Computed values

bare AlN(10-10) surface, surface Al atom (bonded to 3 N, and to N of the adsorbate; level with the adsorbate-free surface's top heavy atom; Al-N 1.85 to 1.97 Å, Al-adsorbate N 1.95 Å) beside reacted Ta(NMe2)5 (split into C8H24N4Ta (on Al and N) and C2H6N (on Al)), coverage 0.59 per nm²; r2SCAN ΔSCF on r2SCAN+rVV10 geometries (remark: its lab check passed, but had no case like this; other products may be lower); Al 2p3/2 BE shift from the substrate signal 1.06 eV; initial-state contribution to the Al 2p3/2 core-level shift relative to the substrate peak 1.05 eV; ΔBE_final(Al 2p3/2) vs. substrate peak 0.01 eV
bare α-Al2O3 (0001) substrate, surface Al atom (bonded to 3 O, and to Cl of the adsorbate; 0.5 Å above the adsorbate-free surface's top heavy atom) beside reacted SiMe2Cl2 (split into C2H6ClSi (on O) and Cl (on Al)), coverage 0.73 per nm²; r2SCAN ΔSCF on r2SCAN+rVV10 geometries (remark: its lab check passed, but had no case like this; other products may be lower); Al 2p3/2 BE shift from the substrate signal -0.78 eV; initial-state contribution to the Al 2p3/2 core-level shift relative to the substrate peak -1.08 eV; ΔBE_final(Al 2p3/2) vs. substrate peak 0.30 eV